DFT results

formula	symmetry	system	measured	method	WF [eV]
Sc4InN3	P63/mmc	(10-11) surface, ending in Sc over N (out of ScN), In, Sc, Sc, Sc, N, N, ScN, Sc, In, N and Sc	-	r2SCAN	3.0
L21 Pd2TiIn	-	(1 0 0) surface plane, 2 Pd termination above TiIn	-	r2SCAN	4.5
hexagonal ScCuSi	P-62m, no. 189	(10-10) surface plane, ScCuSi termination above Cu	-	r2SCAN	3.6
rhombohedral Ti2Te3	R-3, no. 148	(10-10) surface plane, Ti2Te3 termination above Ti2Te3	-	r2SCAN+rVV10	4.8
Sc4MgPd5	P4/mmm	(110) surface, ending in Sc4MgPd5 over Sc4MgPd5	-	r2SCAN	3.7
hexagonal NdNiAl	P-62m, no. 189	(0001) surface plane, Ni2Al3 termination above Nd3Ni	-	r2SCAN	4.5
orthorhombic Ba2PtO3	Immm, no. 71	(1 1 0) surface plane, Ba2PtO2 termination above O	-	r2SCAN	3.2
cubic Laves phase ZrNi2	-	(1 0 0) surface plane, half a layer of Zr termination above 2 Ni	-	r2SCAN	3.9
orthorhombic ZrTi2N4	Cmcm, no. 63	(0 0 1) surface plane, half a layer of ZrN termination above N	-	r2SCAN	5.2
cubic BaBiO3	Pm-3m, no. 221	(2 1 0) surface plane, O (out of BiO2) termination above BaO	-	r2SCAN	5.2
double perovskite Sr2MgReO6	-	(1 0 1) surface plane, O termination above SrO	-	r2SCAN	3.0
hexagonal LuCuIn	P-62m, no. 189	(10-10) surface plane, In termination above Cu	-	r2SCAN	4.4
rock-salt LaS	Fm-3m	(110) surface, ending in LaS over LaS	LaS (phase not stated): work function = 4.15 eV (1700 K, thermionic emission)	r2SCAN+rVV10	2.1
orthorhombic CaBi2	Cmcm, no. 63	(0 1 0) surface plane, Bi termination above Ca	-	r2SCAN+rVV10	3.6
ZrOs2	P63/mmc	(0001) surface, ending in half a plane of Zr over Os	-	r2SCAN	3.9
tetragonal BaNiSn3	I4mm, no. 107	(0 0 1) surface plane, half a layer of Ba termination above Sn	-	r2SCAN	2.6